Computed values

alpha-Al2O3 (space group R-3c), Ge on Al's site next to N on O's site, charge 0, atom: Al with 1 N at 1.85 Å and 5 O at 1.87 to 2.00 Å, 1.9 Å from the defect; PBEsol ΔSCF on r2SCAN geometries (remark: such values missed their lab check, which had only other elements); ΔBE(Al 2p) vs. defect-free bulk: -0.56 eV
wurtzite aluminium nitride (space group P6$_{3}$mc, #186), hafnium substitutional on aluminum ($\mathrm{Hf_{Al}}$), charge +1, atom: Al with 4 N at 1.88 to 1.96 Å, 4.9 Å from the defect; HSE06 ΔSCF on r2SCAN geometries (remark: such values missed their lab check, which had only other elements); ΔBE(Al 2p) vs. defect-free bulk: 0.58 eV
amorphous Al$_{2}$O$_{3}$ film on amorphous InGaZnO$_{4}$, Al atom (bonded to 4 O at 1.75 to 1.84 Å; 2.3 Å from the defect's centre; 0.7 Å into the amorphous Al2O3 from the interface) at an O vacancy (charge 0; 0.4 Å into the amorphous Al2O3 from the interface) in a stack; PBEsol ΔSCF on HSE06 geometries (remark: atoms' shifts narrowly missed their lab check; one small model of the interface; includes a wider rearrangement of the stack; the frozen core made Al's shifts 12% off in test molecules); Al 2p XPS peak shift toward higher binding energy from the average position inside the amorphous Al$_{2}$O$_{3}$ before the defect is introduced: 0.04 eV; initial-state contribution to the Al 2p core-level shift relative to the mean line position inside defect-free amorphous Al$_{2}$O$_{3}$: 0.29 eV; ΔBE(Al 2p), final-state component, w.r.t. avg. BE inside defect-free a-Al$_{2}$O$_{3}$: -0.25 eV
amorphous Al$_{2}$O$_{3}$ film on amorphous SiO$_{2}$, Al atom (bonded to 4 O at 1.71 to 1.86 Å; 2.3 Å from the defect's centre; 2.8 Å into the amorphous Al2O3 from the interface) at interstitial H (charge +1; 4.0 Å into the amorphous Al2O3 from the interface) in a stack; r2SCAN ΔSCF on HSE06 geometries (remark: atoms' shifts narrowly missed their lab check; one small model of the interface; the frozen core made Al's shifts 12% off in test molecules); defect-induced shift in the Al 2p binding energy of the same atom: 1.46 eV
Al2O3 on Al0.25Ga0.75N(0001), Al atom (bonded to 2 O at 1.80 to 1.87 Å and 2 N at 1.88 to 1.90 Å; 1.9 Å from the defect's centre; 0.8 Å into the Al0.25Ga0.75N from the interface at the Ga face (0001) of Al0.25Ga0.75N) at an N vacancy (charge +1; 1.5 Å into the Al0.25Ga0.75N from the interface at the Ga face (0001) of Al0.25Ga0.75N) in a stack; r2SCAN ΔSCF on HSE06 geometries (remark: atoms' shifts narrowly missed their lab check; one small model of the interface; the glass has partly ordered; includes a wider rearrangement of the stack; atoms move off their sites; the frozen core made Al's shifts 12% off in test molecules); defect-induced shift in the Al 2p binding energy of the same atom: 0.60 eV